- NbC (space group Fm-3m, No. 225), Cd dissolved, rich limits set by the pure elements or spontaneous vacancies, ignoring other compounds: optB86b-vdW on r²SCAN geometries (remark: the same calculation in r2SCAN missed its lab check; this route is in doubt) equilibrium activation energy for diffusion by the Nb vacancy mechanism, relative to its most stable site (Nb-rich limit) 7.08 eV, Q (V_C mechanism, equilibrium, Nb-rich, from the most stable site) 4.50 eV, Q (V_Nb mechanism, equilibrium, C-rich, from the most stable site) 6.96 eV, equilibrium activation energy for diffusion by the C vacancy mechanism, relative to its most stable site (C-rich limit) 4.88 eV